Zn3SSe2 [Imm2, No. 44] by GLLB-SC => calculated minimum vertical band gap 2.418 eV
lead(II) titanate [Amm2, No. 38], on the lattice of PbZrO3 by GW (G0W0 from PBE) => calculated minimum vertical band gap 4.438 eV